{"formula": "ordered Cd0.4Zn0.6S", "sg": "Cm, no. 8", "xc": "r²SCAN", "lattice constant a [Å]": 13.12, "lattice constant b [Å]": 3.923, "lattice constant c [Å]": 9.674}
{"formula": "Pd5PbSb", "sg": "P4/mmm", "xc": "GGA-PBEsol", "volume [Å³ per atom]": 17.4}
{"formula": "Dy2AuAl6Si4", "sg": "R-3m", "xc": "r²SCAN", "remark": "not the ground state", "theoretical band gap [eV]": 0.00}
{"formula": "(11-20)-oriented WAl2O6 surface", "sg": "P-31m, no. 162", "case": "4.8 Å film", "xc": "GGA-PBEsol", "surface energy [J/m²]": 1.31}
{"formula": "CrCs4Se2S2", "sg": "C2, no. 5", "xc": "vdW-DF2", "remark": "doubtful: it includes the strain energy of another functional's geometry", "formation energy [eV per atom]": -1.18}
{"formula": "LaTaN2O", "sg": "P21/m", "case": "(010) surface, 3.9 Å film", "xc": "MACE-MPA-0 (machine-learned potential)", "surface energy [J/m²]": 0.85}
{"formula": "Y3CuGeSe7", "sg": "P63", "case": "Pb substituting for Cu, 1 in 4", "xc": "r²SCAN", "theoretical widest gap near the Fermi level [eV]": 0.968, "theoretical gap between filled and empty levels [eV]": 0.000}
{"formula": "Rh2CdO4", "sg": "Fd-3m, no. 227", "case": "neutral rhodium-on-cadmium antisite, 28-atom cell", "xc": "r²SCAN", "net spin moment of the cell [μB]": 3, "largest spin moment on one atom [μB]": 2.026}
{"formula": "Au3In", "sg": "Fm-3m, no. 225", "xc": "r²SCAN", "density [g/cm³]": 15.85, "mean distance to the nearest neighbour [Å]": 2.885, "lattice constant a [Å]": 6.663, "mean distance from Au to its 8 nearest neighbours [Å]": 2.885, "mean distance from In to its 8 nearest neighbours [Å]": 2.885}
{"formula": "TiSi3C4", "sg": "P3m1, no. 156", "case": "tantalum atom occupying a titanium lattice site (site 2 of 2), 25% Ta", "xc": "mTASK", "remark": "doubtful", "net spin moment of the cell [μB]": 0.469, "largest spin moment on one atom [μB]": 0.200}
{"formula": "(1 0 0)-oriented AuKBr3 surface", "sg": "C2/m, no. 12", "case": "5.4 Å film", "xc": "HISS", "theoretical smallest direct gap [eV]": 1.497}
{"formula": "ordered Al0.125In0.625Ga0.25Te0.5Se0.5", "sg": "Pm, no. 6", "xc": "mTASK", "theoretical band gap [eV]": 1.14}
{"formula": "Ga2Se2Te", "sg": "I41md", "case": "Ti substituting for Ga, 1 in 16", "xc": "HISS", "theoretical gap between filled and empty levels [eV]": 2.561, "net spin moment of the cell [μB]": 1, "largest spin moment on one atom [μB]": 0.917}
{"formula": "ZnAgMn", "sg": "P4/nmm, no. 129", "xc": "HSE", "theoretical band gap [eV]": 0.00}
{"formula": "Nb5Ba2O9", "sg": "P4/mmm, no. 123", "case": "antimony atom occupying a niobium lattice site (5-fold site), 1 in 10", "xc": "r²SCAN", "substitution energy [eV]": 5.22}
{"formula": "(1 0 0)-oriented Zn2SnCdTe4 surface", "sg": "C2/m, no. 12", "case": "13.7 Å film", "xc": "r²SCAN", "surface energy [J/m²]": 0.21}
{"formula": "(1 0 0)-oriented Ag2Zr surface", "sg": "I4/mmm, no. 139", "case": "5.3 Å film", "xc": "LDA", "remark": "doubtful", "density of states within about 0.2 eV of the Fermi level [states/eV per atom]": 0.912}
{"formula": "Al5ScN6", "sg": "P31m, no. 157", "case": "neutral aluminum vacancy (site 2 of 2), 36-atom cell, from the pure elements", "xc": "r²SCAN", "formation energy [eV]": 9.75}
{"formula": "V2HfBaO8", "sg": "P-3m1, no. 164", "case": "molybdenum atom occupying a vanadium lattice site, 1 in 6", "xc": "GGA-PBEsol", "remark": "doubtful: the moment doesn't fit the electron count, so bands are partly filled on this k-mesh", "net spin moment of the cell [μB]": 0.547, "largest spin moment on one atom [μB]": 0.059}
{"formula": "Ti4GaS8", "sg": "F-43m", "case": "(001) surface, 4.9 Å film", "xc": "GGA-PBEsol", "theoretical band gap [eV]": 0.00}
{"formula": "ordered HfS0.5Se1.5", "case": "tellurium atom occupying a selenium lattice site (site 1 of 3) in a sheet, 1 in 18", "xc": "LDA", "ionization energy [eV]": 5.81}
{"formula": "(1 0 0)-oriented Os2GdSi2 surface", "sg": "I4/mmm, no. 139", "case": "6.2 Å film", "xc": "PET-OMat-S (machine-learned potential)", "surface energy [J/m²]": 3.35}
{"formula": "(1 0 0)-oriented Hf6C3N2O surface", "sg": "C2/m, no. 12", "case": "13.7 Å film", "xc": "MS-B86bl", "work function [eV]": 2.27}
{"formula": "Ta3Zr3Si2Ge", "sg": "P-62m, no. 189", "xc": "HSE", "formation energy [eV per atom]": -0.67}